DFT results

formula  system  functional  remark  result
α-quartz SiO2(0001) with a geminal silanol density of 9.7 × 10^14 OH/cm²  etch step (*O)2Si(OH)2 + HF(g) + HF(g) → (*O)2SiF(OH) + HF(g) + H2O(g) (HF replacing OH, with a second HF as the proton's relay), 1.44 nm² surface cell  HSE06-D3(BJ)//r²SCAN+rVV10  r2SCAN+rVV10 missed its lab check on barriers  forward activation barrier starting from the adsorbed reactant 0.99 eV
amorphous Si2N2O surface with 1.7 NH2/nm², 3.4 OH/nm² and 3.4 NH/nm²  etch step (*NH)2(*O)SiF + HF(g) + HF(g) → (*NH)(*O)SiF2 + *NH2 + HF(g) (HF breaking the Si-N back bond, with a second HF as the proton's relay), Si site with initial bond lengths Si–F 1.59 Å, Si–O 1.64 Å, Si–N 1.69 and 1.71 Å, 1.71 Å bond cleaved, 1.18 nm² cell  r²SCAN+rVV10  this method missed its lab check on barriers; a higher saddle may lie on the way; a proton is already shared or passed in the adsorbed state; its edge-sharing tetrahedra may be unusually reactive; one patch of a glass that a learned potential made; one site of one small amorphous model; the saddle covers only a later part of the step; the saddle covers only part of the step; the surface is metastable, as it has a lower form  E(TS) − E(adsorbed reactants) 0.81 eV
bare Co(0001)  reaction NMe2* → MeN=CH2* + H* (ligand's decomposition on a metal; following HNMe2 → NMe2* + H), 0.84 nm² cell  r²SCAN+rVV10  -  activation energy E_a 0.68 eV; activation energy of the reverse reaction 0.66 eV
Ge(110) with one H on each top Ge atom  etch step (*Ge)(*GeH)2GeF + F(g) → (*GeH)2GeF2 + *Ge• (F• breaking the Ge-Ge back bond), 1.36 nm² surface cell  r²SCAN+rVV10  this method missed its lab check on barriers; no saddle was found; semilocal DFT tends to lower or remove radicals' barriers  activation energy from the initial state 0.00 eV
otherwise clean GaP(110) surface  reaction AsH2C(CH3)3(g) + Cl* → AsHC(CH3)3* + HCl(g) (exchange with a surface group; the molecule's H atom bonds to the surface group's Cl atom, and the rest of the molecule stays on the surface) at a surface Ga atom, a neighbouring P is H-terminated, 1.25 nm² supercell  r²SCAN+rVV10  not checked against measurements; no saddle was found  E(TS) − E(adsorbed reactants) 1.90 eV
fluorinated m-HfO2(-111) with 18.3 F/nm²  ligand transfer F* + HBr → Br* + HF, which hands Br to a top Hf atom (originally bonded to 5 F and 3 O), 1.31 nm² surface cell  HSE06-D3(BJ)//r²SCAN+rVV10  r2SCAN+rVV10 missed its lab check on barriers; a higher saddle may lie on the way; a lower path may exist; a surface atom is also pulled from its site; the saddle covers only part of the step; the starting site has a lower form; the surface is metastable, as it has a lower form  forward activation barrier starting from the adsorbed reactant 0.77 eV; transition-state energy relative to the separated reactants 0.38 eV
hydroxylated α-phase Al2O3(0001) at 15.3 bridging OH per nm²  reaction O-H* + Nb(OEt)5 → O-Nb(OEt)4* + EtOH (first ligand exchange), 1.37 nm² supercell  RPBE//r²SCAN+rVV10  r2SCAN+rVV10 missed its lab check on barriers  E(TS) − E(adsorbed reactants) 0.43 eV; transition-state energy relative to the separated reactants 1.17 eV; E_a,rev (from adsorbed products) 0.61 eV
bare Ta(110)  reaction WCl4* → WCl3* + Cl* (further dissociation; following WCl5 → WCl4* + Cl*; the grafted W is bonded to four Ta of the surface), 1.23 nm² cell  rev-vdW-DF2//r²SCAN+rVV10  not checked against measurements; the starting surface has a lower form  activation energy E_a 0.00 eV
amorphous HfSiO4 network  reaction Hf-O + CH3OH → Hf-OCH3 + H-O of one molecule with one Hf-O bond, bond selected as typical, Hf–O distance 2.02 Å, first shell of 6 O for the attacked Hf and 3 Hf for the leaving O, Hf–O–Hf angles involving the bond 113°, 147°  rev-vdW-DF2 on r²SCAN+rVV10 geometries  barely checked against measurements; a learned potential made the glass; other bonds change too; probably about 0.2 eV too low, to judge by coupled cluster on molecules; the search is unsure in glasses with a metal; includes the molecule's move from another atom, where it may react more easily; the attacked bond doesn't fully break  barrier height from the molecule's lowest-energy configuration adjacent to the bond 0.78 eV
β-Si3N4(0001) terminated with 6.0 NH2 and 6.0 NH groups per nm²  reaction N-AlCl2* + NH3 → N-AlCl(NH2)* + HCl (co-reactant's ligand exchange; following N-H* + AlCl3 → N-AlCl2* + HCl; the grafted Al is bonded to one N and two NH2 of the surface), 1.50 nm² surface cell  RPBE//r²SCAN+rVV10  r2SCAN+rVV10 missed its lab check on barriers  E_a, largest rise from a local minimum to a saddle point 0.99 eV
(2×1)-reconstructed diamond(100), dimer atoms each terminated by one H  etch step (*C)2(*CH)CH + HF(g) → (*C)2(*CH)CF + H2(g) (HF replacing H), 1.01 nm² surface cell  rev-vdW-DF2//r²SCAN+rVV10  r2SCAN+rVV10 missed its lab check on barriers  E(TS) − E(adsorbed reactants) 3.66 eV; transition-state energy relative to the separated reactants 3.53 eV; reverse barrier height measured from the adsorbed product state 2.97 eV; max(E_later − E_earlier) over all pairs of states on the reaction pathway, desorption included 3.66 eV
bare (010) surface of β-Ga2O3  etch step SOCl2(g) → Cl (on 2 Ga) + SOCl (on 1 Ga and 1 O) (SOCl2 breaking its S-Cl bond), 1.37 nm² surface cell  r²SCAN+rVV10  not checked against measurements; the surface is metastable, as it has a lower form  E(TS) − E(adsorbed reactants) 0.02 eV; transition-state energy relative to the separated reactants -1.34 eV; reverse barrier height 1.84 eV
bare monoclinic ZrO2(001) slab  etch step *Zr + *OH + HCl(g) → *Zr-Cl + H2O(g) (HCl turning OH into H2O; once the site has reacted with 1 HCl), 1.07 nm² surface cell  HSE06-D3(BJ)//r²SCAN+rVV10  not checked against measurements; a lower path may exist; the reference surface relaxed to a lower form; the surface is metastable, as it has a lower form  energy barrier measured from an intermediate state 0.47 eV; transition-state energy relative to the separated reactants -0.30 eV; energy barrier for the reverse reaction, starting from an intermediate 0.45 eV
otherwise clean Si(001)-2×1, with its top layer of Ge  reaction CH2* → CH* + H* (decomposition of an adsorbed fragment; the group's H moves to a surface Ge atom that is three or more bonds from its site) bridging neighbouring atoms of two dimers in one row (Ge and Ge), 2.36 nm² cell  RPBE//r²SCAN+rVV10  r2SCAN+rVV10 missed its lab check on barriers; a state with two lone dangling bonds may have a lower, spin-polarized form; the surface rearranged as it relaxed  E_a 2.41 eV; activation barrier for the reverse reaction 0.72 eV
Ti(0001) with 0.8 I/nm² on the terrace  etch step *Ti + *I → TiI(g) (the Ti is an adatom, and takes I from the terrace), 1.19 nm² surface cell  RPBE//r²SCAN+rVV10  not checked against measurements; its electronic state is in doubt; r2SCAN+rVV10's magnetism here may be an artefact  energy barrier 0.06 eV; E_a,rev (from the adsorbed products) 0.15 eV
amorphous Hf2Si2O5N2 network  reaction Si-O + HBr → Si-Br + H-O of one molecule with one Si-O bond, bond with the minimum transition-state energy among those sampled  rev-vdW-DF2 on r²SCAN+rVV10 geometries  barely checked against measurements; a learned potential made the glass; probably about 0.2 eV too low, to judge by coupled cluster on molecules; the search is unsure in glasses with a metal; the molecule may have easier ways to react; the attacked bond doesn't fully break; includes the molecule's move from another atom, where it may react more easily  barrier height from the molecule's lowest-energy configuration adjacent to the bond 0.45 eV
amorphous Ta2O5 with 4.7 OH per nm²  reaction O-H* + O-AlMeCl* → (O)2AlCl* + CH4 (later ligand exchange; following O-H* + AlMe2Cl → O-AlMeCl* + CH4; the grafted Al is bonded to one O and two OH of the surface), 1.27 nm² cell  HSE06-D3(BJ)//r²SCAN+rVV10  r2SCAN+rVV10 missed its lab check on barriers; one patch of a glass that a learned potential made  activation energy E_a 0.80 eV; activation energy of the reverse reaction starting from the adsorbed products 1.24 eV
RuAl(110) with 9.0 fluorine atoms per square nanometre on the terrace  etch step *RuF3 + *F → RuF4(g) (the Ru is an adatom, and takes F from the terrace), 1.00 nm² surface cell  RPBE//r²SCAN+rVV10  not checked against measurements; a structure isn't fully relaxed; includes a rearrangement of the surface; its electronic state is in doubt; other bonds change too; r2SCAN+rVV10's magnetism here may be an artefact; the saddle may be that of another motion  activation energy from the initial state 1.79 eV
otherwise clean AlAs(110) surface  reaction Ga(CH3)2* → GaCH3* + CH3* (decomposition of an adsorbed fragment; the group's CH3 moves to a surface Al atom that is three or more bonds from its site, and its Ga atom bonds to a surface As atom that is two bonds from its site) at two bonded surface atoms (Al-CH3 and As-Ga(CH3)2), 1.36 nm² surface cell  ωB97M-V//r²SCAN+rVV10  r2SCAN+rVV10 missed its lab check on barriers  activation energy E_a 0.90 eV; activation energy of the reverse reaction 0.22 eV
hydroxylated bixbyite Y2O3(111), with 3.1 bridging OH per nm²  reaction O-H* + YCp3 → O-Y(C5H5)2* + CpH (first ligand exchange), 1.94 nm² cell  HSE06-D3(BJ)//r²SCAN+rVV10  r2SCAN+rVV10 missed its lab check on barriers; a higher saddle may lie on the way  surface reaction barrier from the adsorbed reactant, E_act 0.80 eV; transition-state energy relative to the separated reactants -1.04 eV; activation energy of the reverse reaction starting from the adsorbed products 0.48 eV; max(E_j − E_i) over all states i and later states j of the reaction path, including the desorbed state 0.87 eV
clean GaN(10-10) with one Si atom substituted at the nearest same-type surface site not bonded to the reaction site  reaction NH3(g) → NH2* + H* (dissociative adsorption; NH2 goes to the Ga atom and H to the N atom) at two bonded surface atoms (bare Ga and bare N), 1.32 nm² surface cell  RPBE//r²SCAN+rVV10  r2SCAN+rVV10 missed its lab check on barriers; the adsorbed state is at another site  surface reaction barrier from the adsorbed reactant, E_act 1.05 eV
bare W(110)  reaction Me* → CH2* + H* (ligand's decomposition on a metal; following CH4 → Me* + H), 1.13 nm² cell  r²SCAN+rVV10  -  activation energy E_a 0.59 eV; activation energy of the reverse reaction 0.95 eV
W-terminated WC(0001) slab, bare  etch step CH3Cl(g) → CH3 (on 3 W) + Cl (on 3 W) (CH3Cl breaking its C-Cl bond), 0.88 nm² surface cell  rev-vdW-DF2//r²SCAN+rVV10  not checked against measurements  forward activation barrier starting from the adsorbed reactant 0.22 eV; transition-state energy relative to the separated reactants -0.44 eV; activation energy of the reverse reaction 3.26 eV
amorphous GeO2 network  reaction Ge-O + NH3 → Ge-NH2 + H-O of one molecule with one Ge-O bond, bond with the minimum transition-state energy among those sampled  PBE0-D3(BJ) on r²SCAN+rVV10 geometries  barely checked against measurements; a learned potential made the glass; probably about 0.2 eV too low, to judge by coupled cluster on molecules; not counting bonds whose product is barely a minimum  barrier height from the molecule's lowest-energy configuration adjacent to the bond 0.59 eV